First-principles data

gaseous SiH2(OEt)⁻, singlet, anion of: ethoxodihydridosilicon
functional: ωB97X-D3(BJ)
centre-to-ligand Si–H distance: 1.558 Å
Si–O interatomic distance: 1.748 Å
H-Si-H bond angle: 92 °
H–Si–O angle: 98 °

SiO₂(101) surface (α-cristobalite) bearing 4.9 OH/nm² as single silanols, reaction O-HfCl3* + H2O + H2O → O-HfCl2(OH)* + HCl + H2O (co-reactant's ligand exchange; following O-H* + HfCl4 → O-HfCl3* + HCl; the grafted Hf is bonded to one O and one OH of the surface), lateral cell area of 1.63 nm²
functional: HSE06-D3(BJ)//r2SCAN+rVV10
remark: not checked against measurements
coadsorption energy of the two molecules prior to reaction (negative when bound): -1.77 eV
overall reaction energy, from separated reactants to separated products: 0.30 eV
reaction energy to the adsorbed product state, referenced to the separated reactants, before desorption: -0.52 eV
energy cost of releasing both volatile products from the surface into the gas phase: 0.82 eV

solid Co(tBu-amd)2, molecular crystal, space group Aea2, 2 formula units per primitive cell
functional: rev-vdW-DF2
mean distance between bonded cobalt and nitrogen atoms: 2.001 Å
closest approach of hydrogen atoms in different molecules: 2.09 Å
min. intermol. C-H dist.: 2.83 Å
closest approach of carbon atoms in different molecules: 3.61 Å

perovskite SrTiO₃:Ca (4 Ca_Sr per 8 f.u.), one quasi-random cell, (110) film at -2% biaxial strain, space group Pm, pseudocubic axes a ≤ b, single domain at 0 K and fixed strain
functional: r2SCAN+rVV10 with PBEsol's Born charges and ε∞
remark: this method missed its lab check; the perovskite cell's tilts and polarity may come from its cation order; for one orientation of the dopants; the cell is polar, so this may be a frozen ferroelectric's response; r2SCAN+rVV10 missed a lab check of how strain shifts anatase's soft mode; omits the quantum motion that keeps real SrTiO3 non-polar
out-of-plane ΔP at 1 MV/cm (softer polarity): 11.24 μC/cm²
volumetric energy storage density (ESD) at 1 MV/cm across the film thickness in the softer bias polarity: 6.04 J/cm³

amorphous Al2O3 with 7.2 OH per nm², WOCl4 adsorbed, 1.11 nm² cell
functional: rev-vdW-DF2//r2SCAN+rVV10
remark: not checked against measurements; includes a surface proton's move; one patch of a glass that a learned potential made; the slab has a lower form
energy change on adsorption of the intact molecule (negative if bound): -1.46 eV

wurtzite AlN with Li on 8.33% of the cation sites and Si on 16.7% of the cation sites, stress-free, one quasi-random Al36Si8Li4N48 cell
functional: HSE
clamped static relative permittivity perpendicular to the c axis: 8.09
static dielectric tensor component ε_33 at fixed strain: 9.14

amorphous Ga-Zn oxide (Ga:Zn = 1:2), Zn atom (bonded to 4 O at 1.94 to 2.00 Å), defect-free, quenched sample 2
functional: HSE06 on r2SCAN geometries
remark: such values missed their lab check; a learned potential made the glass
zinc-67 quadrupolar coupling C_Q: 13.3 MHz

bare Si(100), with buckled dimers (p(2×2)), surface Si atom (bonded to 3 Si, and to B of the adsorbate; 0.2 Å below the adsorbate-free surface's top heavy atom) beside reacted BMe3 (split into C2H6B (on Si) and CH3 (on Si)), coverage 0.85 per nm²
functional: r2SCAN ΔSCF on r2SCAN+rVV10 geometries
remark: its lab check passed, but had no case like this; other products may be lower
Si 2p3/2 XPS binding energy referred to the vacuum level of the surface before adsorption and calibrated to a single measured peak: 104.12 eV
ΔE_B(Si 2p3/2) relative to the substrate line: -0.13 eV
Si 2p3/2 initial-state shift vs. the substrate line: -0.29 eV
final-state contribution to the Si 2p3/2 core-level shift relative to the substrate peak: 0.16 eV

F_O in amorphous In-Ga-Zn-O (In:Ga:Zn = 4:1:1), O site originally coordinated by three In atoms at 2.07, 2.10 and 2.23 Å
functional: HSE
remark: a learned potential made the glass; not checked against measurements; one site in one model
energy of the oxygen vacancy filling reaction with half a molecule of F₂ (defect charge 0 unfilled and +1 filled, Fermi level at the conduction band minimum, negative if favoured): -4.76 eV
energy of the oxygen vacancy filling reaction with half a molecule of F₂ (defect charge +2 unfilled and +1 filled, Fermi level at the conduction band minimum, negative if favoured): -4.23 eV

amorphous InGaZnO_x (In/Ga/Zn molar ratio 3/1/1), 98 O atoms, defect-free quenched configuration #3
functional: r2SCAN with semicore states
remark: such values missed their lab check; a learned potential made the glass
avg. ¹⁷O QCC magnitude (C_Q, all sites): 3.48 MHz
mean abs(C_Q) of ¹⁷O (43 sites, O–metal CN = 3): 4.54 MHz
mean abs(C_Q) of ¹⁷O (53 sites, O–metal CN = 4): 2.59 MHz

the reaction Al(C2H5)2* + ScCl3* → Al(C2H5)2Cl* + ScCl2* on Al/Sc-terminated Al3Sc(111)
functional: harmonic transition-state theory on r2SCAN+rVV10//rev-vdW-DF2
remark: the same calculation in rev-vdW-DF2 missed its lab check on barriers; a lower path, on which other bonds change too, may exist; only an estimate, as no saddle converged
lg(k_f/s⁻¹) at 200 °C, site-normalised, unit coverages: 0.4
lg(k_f/s⁻¹) at 300 °C, site-normalised, unit coverages: 2.5
lg(k_f/s⁻¹) at 400 °C, site-normalised, unit coverages: 3.9
log10 of the reverse rate constant in s⁻¹ at 300 °C, per site at unit coverages: 9.1

amorphous In-Ga-Zn oxide (In:Ga:Zn = 5:1:6), O atom (bonded to 1 In, 1 Ga and 2 Zn; 2.85 Å from the defect) at interstitial H (charge -1; as H on metal; nearest metals Zn at 1.7 Å, Zn at 1.8 Å, Zn at 2.7 Å, Zn at 3.1 Å and Zn at 3.2 Å)
functional: LAK on r2SCAN geometries
remark: such values missed their lab check; a learned potential made the glass; usually not the lowest form at this charge
¹⁷O C_Q: 3.14 MHz

a-Si₃N₄ slab terminated by NH₂ (4.3 nm⁻²) and NH (4.3 nm⁻²), reaction N-H* + Hf(MeCp)2Me2 → N-Hf(MeCp)2Me* + CH4 (Hf(MeCp)2Me2 = dimethylbis(methylcyclopentadienyl)hafnium), in-plane cell area 2.33 nm², pressure of the gas 10 Pa
functional: transition-state theory on r2SCAN+rVV10
remark: not checked against measurements; its edge-sharing tetrahedra may be unusually reactive; one patch of a glass that a learned potential made; the slab has a lower form
E_a for desorption of the gaseous product (Arrhenius, 250 °C): 0.10 eV
log10 of the pre-exponential factor for product desorption in s⁻¹ at 250 °C: 13.5
log10 k_des (k_des in s⁻¹) for the gaseous product at 250 °C: 12.5

clean (110) facet of Mo, reaction MoO2Cl2 → MoO2Cl* + Cl* at a full inhibitor layer of butanoic acid (bound by nPrCOOH → C4H7O* + O* + ½ H2; 3.9 per nm²), slab cell with a surface area of 1.54 nm²
functional: optB88-vdW//r2SCAN+rVV10
remark: not checked against measurements; the inhibitors move aside, over an unknown barrier
reaction energy before product desorption, relative to the separated reactants: -1.34 eV

ferroelectric t-PbTiO₃(001) (P4mm) between (001)-oriented platinum plates with no voltage across them, 17 cation planes thick, ending in PbO, fcc Pt strained to fit the film, abrupt single-domain model, with Sr in place of all the outermost cations at its top interface, polarized away from the top interface
functional: RPBE on r2SCAN+rVV10 geometries
remark: the same calculation in HSE06 missed its lab check
electron SBH at the interface on the tail side of the polarization vector: 1.39 eV
electron injection barrier at the electrode to which the polarization points: 0.73 eV
hole injection barrier at the electrode from which the polarization points away: 0.38 eV
hole Schottky barrier height with polarization pointing toward the interface: 1.03 eV

O on N's site in a stack of amorphous SiO2 between TiN(001) electrodes with 1.7 more O per nm², 4.2 Å inside the electrode from interface 2, at a site bonded to 6 Ti, 8.6×10¹³ per cm²
functional: r²SCAN
remark: one site in one model; not checked against measurements
formation energy at the Fermi energy of the electrode, using O₂ and N₂ molecules as chemical potential references: -1.54 eV

P21/c Hf₀.₅Zr₀.₅O₂ with 6.25% of the cations replaced by Ge, on a (001) polar-phase template at -2% epitaxial strain, in its own energetically favored orientation, one Hf₁₅Zr₁₅Ge₂O₆₄ quasirandom configuration
functional: r2SCAN+rVV10
mean Z* of Ge: 4.46 e
mean Z* of Hf: 5.16 e
mean Z* of Zr: 5.26 e
mean Z* of O: -2.58 e

CHC(ads) → CH(ads) + C(ads) on Ru(101̄5)
functional: r2SCAN+rVV10//rev-vdW-DF2
remark: not checked against measurements
energy change of the surface reaction, each species adsorbed on its own: 0.06 eV

indium–hafnium neutral-atom pair in isolation, most stable electronic state found, E = 0 for the dissociated atoms
functional: scalar-relativistic r2SCAN
remark: not checked against measurements
interaction potential at an internuclear distance of 0.4 Å: 7875.1 eV
interaction potential at an internuclear distance of 0.45 Å: 5424.6 eV
interaction potential at an internuclear distance of 0.5 Å: 3831.7 eV
interaction potential at an internuclear distance of 0.6 Å: 2066.8 eV
interaction potential at an internuclear distance of 0.7 Å: 1181.3 eV
interaction potential at an internuclear distance of 0.8 Å: 691.7 eV

gas-phase ion-pair formation e⁻ + SnMeI3 → SnMeI2⁺ + I⁻ + e⁻
functional: PBE0-D3(BJ)//ωB97X-D3(BJ)
remark: not checked against measurements
thermochemical threshold at 0 K: 6.83 eV

cyclo[C(CH₂CH₃)(SiH₃)CHCHCHCH](ad) → C2H5C5H4(ad) + SiH₃(ad) reaction on the Ni termination of δ-Ni₂Si(100) (unit cell with b < a < c)
functional: harmonic transition-state theory on optB88-vdW//rev-vdW-DF2
remark: the same calculation in rev-vdW-DF2 missed its lab check on barriers; it probably has a faster way to split
log10 of the forward rate coefficient in s⁻¹ at 200 °C: 0.7
log10 of the forward rate coefficient in s⁻¹ at 300 °C: 3.1
log10 of the forward rate coefficient in s⁻¹ at 400 °C: 4.8
log10 of the reverse rate constant in s⁻¹ at 300 °C, per site at unit coverages: -2.8
log10 of the reactive sticking coefficient at 300 °C: 0.0

gas-phase dissociative ionization e⁻ + SnCl3(OMe) → SnCl2(OMe)⁺ + Cl + 2 e⁻
functional: PBE0-D3(BJ)//ωB97X-D3(BJ)
remark: not checked against measurements
thermochemical threshold at 0 K: 11.85 eV

the reaction Ru(CO)4* → Ru(CO)3* + CO* on Ru/Si-terminated CsCl-type RuSi(110)
functional: rev-vdW-DF2
remark: this method puts whole depositions too far uphill
energy change of the surface reaction, each species adsorbed on its own: -0.40 eV

gaseous BHBr2, name: dibromoborane
functional: r2SCAN-D4//ωB97X-D3(BJ)
remark: not checked against measurements
vertical electron affinity: 0.30 eV
adiabatic electron affinity EA_ad: 0.74 eV
negative-ion vertical detachment energy: 1.63 eV

the reaction CCHCHC* → 2 CHC* on Si-terminated NbSi2(10-12)
functional: rev-vdW-DF2
remark: not checked against measurements
energy change of the surface reaction, each species adsorbed on its own: 0.02 eV

gas-phase reaction HfCp2Cl2 + HOSiH2OSiH2OH → Hf(OSiH2OSiH2OH)Cp2Cl + HCl, second reactant: a molecular model of a pair of neighbouring silanols; surface modeled: silica
functional: PW6B95-D3(BJ)//ωB97X-D3(BJ)
remark: not checked against measurements
ΔH_r(T = 298 K): -11.7 kJ mol⁻¹

gas-phase formation of SiBr₃OCH₃ and HBr from SiBr₄ and CH₃OH by protonolysis
functional: r2SCAN-D4//ωB97X-D3(BJ)
ΔH_r(T = 298 K): -36.4 kJ mol⁻¹

unsupported (112) thin film of I41/amd anatase TiO₂ with a thickness of 6 metal-atom layers, each surface carrying 3 added H₂O per 29 Å²
functional: LDA on r2SCAN+rVV10 geometries
remark: the same calculation in r2SCAN+rVV10 missed its lab check
surface formation energy (mean of both faces, relative to the crystal and free H2O at 0 K): -1.11 J m-2
reaction energy per H₂O taken up by the bare film (negative if exothermic): -1.333 eV

elementary step MoOBr₄* + * → MoBr₄* + O* on Mo₃Si(110) with Si termination
functional: r2SCAN+rVV10//rev-vdW-DF2
remark: this method puts whole depositions too far uphill
energy change of the surface reaction, each species adsorbed on its own: -0.19 eV

baddeleyite-type hafnium oxide, Na-on-Hf substitution (Na(Hf)), defect charge -3, concentration 1e20 cm⁻³, carrier-phonon scattering not included
functional: PBEsol (partly with r2SCAN force constants) + T-matrix and Boltzmann transport
remark: the same calculation in r2SCAN missed its lab check on dopants that give free carriers; the host's anharmonic force constants fit less well than usual
average phonon-defect scattering rate at 1.5 THz due to the mass difference only: 0.80 ns⁻¹
average phonon-defect scattering rate at 2 THz due to the mass difference only: 2.4 ns⁻¹
average phonon-defect scattering rate at 3 THz due to the mass difference only: 13 ns⁻¹
average phonon-defect scattering rate at 4 THz due to the mass difference only: 38 ns⁻¹
average phonon-defect scattering rate at 6 THz due to the mass difference only: 51 ns⁻¹
average phonon-defect scattering rate at 8 THz due to the mass difference only: 18 ns⁻¹

gaseous CHCl2I, name: dichloroiodomethane
functional: CCSD(T)//ωB97X-D3(BJ)
remark: not checked against measurements; not a one-electron transition, so may not be a spectrum's first strong band
vertical detachment energy of the anion (weakly bound fragments): 3.38 eV

tantalum (Ta) (Im3̄m), substitutional vanadium atom
functional: r2SCAN + defect scattering theory
remark: it's magnetic in only some functionals
dilute-limit defect resistivity per at.%: 1.19 μΩ cm per at.%